According to r2SCAN-D4//ωB97X-D3(BJ), gas-phase dissociative attachment (e + Ru(CO)4(PH3) → CO + Ru(CO)3(PH3)⁻) (remark: not checked against measurements) has a thermochemical threshold energy at 0 K of -0.10 eV. According to one-shot HSE06 on r2SCAN+rVV10 orbitals and geometries, a freestanding rutile-type TiO2 (P42/mnm) nanosheet with (001) faces and a thickness of 5 cation layers (nothing adsorbed on either face) (remark: not checked against measurements; one-shot gaps come out too wide in this compound; the k-mesh can miss a band edge) has an electron affinity (from the bulk band edge, mean of both faces) of 2.53 eV. According to PBEsol ΔSCF on r2SCAN+rVV10 geometries, a surface Si atom (bonded to 2 F and 2 O; 1.3 Å below the surface's top heavy atom; one of 7 alike) of α-quartz SiO2(0001) with 9.7 F per nm² (remark: its lab check passed, but had no case like this) has a core-level Si 2p3/2 binding energy (from the vacuum level, calibrated to one measured line) of 110.04 eV and a core-level Si 2p3/2 binding-energy shift (relative to the substrate's own line) of 0.65 eV. At the PBE0-D3(BJ)//ωB97X-D3(BJ) level, the gas-phase dissociative ionization e⁻ + Et2S → CH3CH2SCH2CH2⁺ (rearranged) + H + 2 e⁻ (parent molecule: diethyl sulfide) (remark: not checked against measurements) shows a thermochemical threshold energy at 0 K of 10.17 eV. At the DFT (PBEsol) level, cubic Pt [Fm-3m] (remark: not checked against measurements) shows a bulk ballistic conductance per area at 300 K (along [110]) of 2.14 ×10¹⁵ S/m². According to LDA on r2SCAN+rVV10 geometries, Sc substituting for Ga paired with an N vacancy at the 180° domain wall on (21-30) in wurtzite GaN (kinked IDB*, kink spacing 2½ cells, migrating by kink motion, charge state +1, defect at fractional coordinates (0.333, 0.667, 0) and (-0.333, 0.333, 0) of the nonpolar parent cell, one defect per 87 Å² of wall) (remark: not checked against measurements; uncorrected for its images' field, which can attract the wall) has a binding energy to the wall (positive if they attract) of 0.486 eV and a size of its energy difference between the two domains of 0.000 eV. According to DFT (PBEsol), a N monomer on Mo(110) (remark: the same calculation in r2SCAN+rVV10 missed its lab check on barriers) has a hopping diffusion barrier in the easiest direction of 0.793 eV. According to LAK with a full core hole on r2SCAN geometries, an O atom (neighbours Ga at 1.84 Å (which has 4 O), Ga at 1.86 Å (4 O), In at 2.18 Å (5 O)) in a-InGaZnO4 cooled at a rate of 270 × 10¹² K/s (undefected host, quenched structure no. 4, broadening width 1 eV, energies corrected to reproduce the experimental peak in ZnO) (remark: such values missed their lab check; a learned potential made the glass) has an onset of the O K-edge absorption (where the cross-section reaches 0.25 Mb) of 532.43 eV, a centroid of the O K-edge absorption (over 528 to 548 eV) of 538.44 eV, a peak energy of the O K-edge absorption (1st of 2 peaks) of 533.9 eV and a peak energy of the O K-edge absorption (2nd of 2 peaks) of 535.9 eV. According to PBE0-D3(BJ)//ωB97X-D3(BJ), the gas-phase dipolar dissociation e⁻ + Bi(NH2) → Bi⁺ + NH2⁻ + e⁻ (remark: not checked against measurements; an atom's spin-orbit lowering may be too small) has a thermochemical threshold energy at 0 K of 8.85 eV. According to PBEsol (partly with r2SCAN force constants) + T-matrix and Boltzmann transport, an O-on-C substitution in 3C-SiC [F-43m] (defects of charge +2 at 1 × 10²⁰ cm⁻³, no scattering by free electrons or holes) (remark: the same calculation in r2SCAN missed its lab check on dopants that give free carriers; the defect's scattering is probably a little low; may not be converged in the phonon mesh) has a lattice thermal conductivity at 300 K (free paths limited by boundaries to 20 nm) of 31.5 W/(m K), a lattice thermal conductivity at 300 K (free paths limited by boundaries to 100 nm) of 74.6 W/(m K) and a lattice thermal conductivity at 300 K (free paths limited by boundaries to 1000 nm) of 143 W/(m K). According to HISS, a P-on-Si substitution in zircon-type HfSiO4 (spin state with total moment 1 μB for defect charge 0 and 0 μB for defect charge -1) (remark: one charge is never the lowest (negative U); it has rearranged away from the named sites; this method missed its lab check) has a transition level above valence band (0/-1) of 5.55 eV and a transition level below conduction band (0/-1) of 2.66 eV. At the RPBE ΔSCF on r2SCAN+rVV10 geometries level, a surface Ta atom (bonded to 5 N, and to Cl of the adsorbate; level with the adsorbate-free surface's top heavy atom) beside reacted Cl2 (split into 2 × Cl (on Ta)) on structurally distorted (100)-oriented cubic TaN with a bare surface (θ = 0.65 nm⁻²) (remark: its lab check passed, but had no case like this; the thin slab distorts; the surface is metastable, as it has a lower form; the slab is probably too thin, so it may be 0.4 eV off; other products may be lower) shows a core-level Ta 4f7/2 binding-energy shift (relative to the substrate's own line) of 0.16 eV.